Simulation summary

Calculations on an O atom (bonded to 1 In and 3 Zn; 2.95 Å from the defect) at an O vacancy holding one H (charge -1; as H on metal; the missing O was bonded to 1 In, 1 Ga and 2 Zn; nearest metals Ga at 1.9 Å, In at 2.2 Å, Zn at 2.2 Å, Zn at 2.7 Å and Zn at 3.6 Å) in amorphous InGaZnO4 cooled from the melt at 270 K/ps with r2SCAN (remark: not checked against measurements; a learned potential made the glass; it may ionize in a larger cell; metals trap two of the electrons, and in HSE06 such forms are almost never as stable as charge +1; without the cell's charged background, about 0.2 eV higher per unit of positive charge; with the core hole its sign may differ) yield an initial-state ΔBE(O 1s) vs. the O mean in the defect-free film of 0.32 eV and an O 1s BE shift (initial state only, same atom, defective minus pristine) of 0.24 eV.